DFT results

Calculations on the (1 0 0) facet of Co3PtNi2 [C2/m] (11.4 Å film) with HSE06 (remark: doubtful: it includes the strain energy of another functional's geometry) yield a γ_surf of 1.66 J/m2.
Calculations on a neutral Bi vacancy in Hf3Zr3GaBi2 [P-62m] (27-atom cell, from the pure elements) with GAM (remark: doubtful: it includes the strain energy of another functional's geometry) yield an E_f of 3.58 eV.
With SevenNet-l3i5 (machine-learned potential), we obtain for a neutral O interstitial in ZrTi4NbN6 [P3m1] (48-atom cell, from the pure elements) an E_f of 0.72 eV.
With HSE06, we obtain for V_Ni^0 in MgNiO3 [R-3] (40-atom cell) (remark: doubtful: the cell's symmetry or starting geometry may have kept it from a lower structure) a calculated max. energy gap near E_F of 0.648 eV and a calculated E_LUMO − E_HOMO of 0.322 eV.
With LDA, we obtain for the (11-20) facet of Ga4AlAs4Sb [R3m] (6.1 Å film) a VBM depth below vacuum of 5.18 eV.
With r2SCAN, we obtain for Pt2NiZn [P4/mmm] a density of electronic states g(E) within roughly 0.4 eV on either side of the Fermi level of 0.864 states/eV per atom.
With PBEsol, we obtain for CaMgCu [P21/c] a volume per atom of 22.4 A^3/atom.
Calculations on V5RhPt4 [P4/mmm] with HSE12s yield a calculated bandgap energy of 0.00 eV.
Calculations on Ga3Al2N2SbP2 [Cm] with PBEsol yield a density of electronic states g(E) within roughly 0.4 eV on either side of the Fermi level of 0.104 states/eV per atom and an enthalpy of mixing ΔH_mix from the Cm end members Ga3Al2N2P3 and Ga3Al2N2Sb3 of 15.24 meV atom⁻¹.
With HSE06, we obtain for Y_Sc^0 (site 2 of 2) in YScN2 [P2/m] (24-atom cell) a calculated max. energy gap near E_F of 0.953 eV and a calculated E_LUMO − E_HOMO of 0.953 eV.
Calculations on the (1 0 0) facet of Ag8As [I4/mmm] (17.3 Å film) with LDA yield a density of electronic states g(E) within roughly 0.2 eV on either side of the Fermi level of 0.312 states/eV per atom.
Calculations on Cd4GaP7 [P1] (far pair) with HISS yield a calculated max. energy gap near E_F of 0.571 eV and a calculated E_LUMO − E_HOMO of 0.571 eV.
With HSE06+D3(BJ), we obtain for Br_Se in TaMoS3Se [R3m] (1 in 4) a density of electronic states g(E) within roughly 0.4 eV on either side of the Fermi level of 0.303 states/eV per atom.
Calculations on Rh_Al^0 in Hf3Rh2PdAl3 [P31m] (27-atom cell) with PBEsol yield a density of electronic states g(E) within roughly 0.4 eV on either side of the Fermi level of 0.573 states/eV per atom.
With r2SCAN, we obtain for V_Ag^0 in AgZn7Ga4 [P-3m1] (48-atom cell, from the pure elements) an E_f of 0.56 eV.
With PET-OMat-S (machine-learned potential), we obtain for Ir substituting for Mn in Heusler MnCo2Si [Fm-3m] (1 in 8) a substitutional energy of 1.80 eV.
Calculations on the (1 0 0) facet of Mg2Sn2GeO8 [C2/m] (15.0 Å film) with r2SCAN yield an EA of 3.29 eV.
With HISS+SOC, we obtain for the (100) surface of In3NSb2 [I-4m2] (6.3 Å film) a VBM depth below vacuum of 4.66 eV.
With HISS, we obtain for the (0 1 0) facet of GaAlAsSb [Pmm2] (14.6 Å film) a VBM depth below vacuum of 5.31 eV.
With LDA, we obtain for the (1 1 0) facet of VMnAl2 [F-43m] (16.6 Å film) (remark: doubtful) an electron work function of 4.76 eV.
Calculations on the (1 0 1) facet of Fe6Co2N [I4/mmm] (12.3 Å film) with HSE06 yield an electron work function of 4.61 eV.
Calculations on Cu2ZnGeS3Te [Cm] with DD-PBE0+SOC yield a calculated max. energy gap near E_F of 0.779 eV and a calculated E_LUMO − E_HOMO of 0.779 eV.
With r2SCAN+D3(BJ), we obtain for a sheet of P2S3 [Pmn21] (4 layers) an EA of 3.69 eV.
Calculations on In3VO4 [Imm2] with PBEsol yield a volume per atom of 17.9 A^3/atom.